Simulation summary

Q: What does r²SCAN give for an isolated [110] nanowire with a diameter of 0.79 nm, made of molybdenum (space group Im-3m) (periodic cell containing 14 atoms)?
A: The share of the bulk's bonds lost in the ideal cut (bonds of up to 3.28 Å) is 37 % and the share of undercoordinated atoms in the ideal cut is 86 %.

Task: estimate the r2SCAN+rVV10 with HSE06 band edges result for Zn in an interstitial position (Zn_i) in 1T-hafnium(IV) sulfide (space group P-3m1) (remark: a further charge may be stable; a lower state may be missing).
Answer: highest stable charge 2 e and lowest stable charge 0.00 e

Task: estimate the r2SCAN+rVV10 result for Hf0.5Zr0.5O2:Ti (Pca2₁, Ti on 6.25% of cation sites) (ε_xx = ε_yy = 0% referred to the polar phase's (111) plane, this phase's own lowest-energy orientation, one SQS realization, Hf15Zr15Ti2O64).
Answer: volume per cation site 33.20 Å³ and mean in-plane stress (positive if tensile) -0.2 GPa

Task: estimate the LAK on r2SCAN geometries result for an O atom (bonded to 3 In and 1 Ga; 3.33 Å from the defect) at interstitial H (charge +1; as a hydroxyl; nearest metals In at 2.6 Å, Ga at 2.6 Å, In at 2.7 Å, Ga at 2.8 Å and In at 2.8 Å) in a-InGaZnO (In:Ga:Zn = 2:1:1) (remark: such values missed their lab check; a learned potential made the glass; the sign means little, as η is near 1).
Answer: quadrupole coupling C_Q of ¹⁷O 1.44 MHz

Q: What does PBEsol on rescaled r2SCAN geometries give for the C–vacancy complex in vanadium metal (space group Im-3m) (6 V in the C coordination shell, counting the energy to form the vacancy, C chemical potential set by diamond) (remark: not checked against measurements; run without spin, though r2SCAN would give the crystal moments)?
A: The solution energy (without zero-point energy) is 1.15 eV.

Q: What does transition-state theory on optB88-vdW//r2SCAN+rVV10 give for the reaction Ru(tmm)(CO)3 → Ru(tmm)(CO)2* + CO (Ru(tmm)(CO)3 = tricarbonyl(trimethylenemethane)ruthenium) at a full inhibitor layer of bis(dimethylamino)dimethylsilane (bound by SiMe2(NMe2)2 + H* → SiC4H12N* + C2H7N; 1.9 per nm²) on disordered RuO2 adlayer on Ru(0001) with surface OH coverage of 3.8 per nm² (model of native RuOx on Ru) (1.57 nm² surface unit cell, gas-phase pressure of 10 Pa) (remark: not checked against measurements; a spectator ligand has slipped on or left its metal; from a constrained structure, not a true saddle; its electronic state is in doubt; one patch of a glass that a learned potential made; the constraint may raise the top; the true top may be higher; with estimated vibrations)?
A: The log10 of the rate constant of the reaction from the adsorbed state in s⁻¹ (250 °C) is -14.0.

Task: estimate the r2SCAN with semicore states result for an O atom (bonded to 2 In and 1 Ga at 1.82 to 2.10 Å) in a-InGaZnO (In:Ga:Zn = 10:1:1) (no defects, quench #2) (remark: such values missed their lab check; a learned potential made the glass).
Answer: quadrupole coupling C_Q of ¹⁷O 5.12 MHz

Task: estimate the RPBE at r2SCAN's lattice result for a pair made of the N self-interstitial and Ga-site Si (N_i–Si_Ga) in gallium mononitride (charge 0, Cs symmetry, local vibrational mode: the highest of 11).
Answer: harmonic wavenumber 1143 cm-1

Task: estimate the rev-vdW-DF2 result for cyclo[C(CHCH2)CHCHCHCH] adsorbed on Ni(111).
Answer: shortest bond from adsorbate C to surface Ni 1.97 Å and longest C-C bond length within the adsorbate 1.47 Å

Q: What does HSE06 on r2SCAN+rVV10 geometries give for AlN in the flat-layer P6_3/mmc-type hexagonal structure (planarity imposed), with Mg on 8.33% and Zr on 8.33% of cation sites (0 GPa, Al40Mg4Zr4N48 quasirandom supercell, single configuration) (remark: not checked against measurements)?
A: The energy relative to the wurtzite phase is 146.3 meV per formula unit.

Task: estimate the LAK on r2SCAN geometries result for 3C-SiC (F-43m) with P on 3.7% of the C sites (1.8×10²¹ cm⁻³) (periodic array of neutral dopants, at the undoped r2SCAN lattice, no spin-orbit coupling) (remark: not checked against measurements).
Answer: shift of the valence band edge on doping (aligned at the host's cores) 0.005 eV, spectral weight kept by the valence band edge 96 %, share of the valence band edge on P 6.5 %, shift of the conduction band edge on doping (aligned at the host's cores) -0.194 eV, spectral weight kept by the conduction band edge 98 % and share of the conduction band edge on P 3.8 %

Task: estimate the PW6B95-D3(BJ)//ωB97X-D3(BJ) result for the silyl-transfer reaction NbCl5 + SiH2Cl2 → Nb(SiHCl2)Cl4 + HCl in the gas phase (remark: not checked against measurements).
Answer: reaction enthalpy at 298 K 82.4 kJ/mol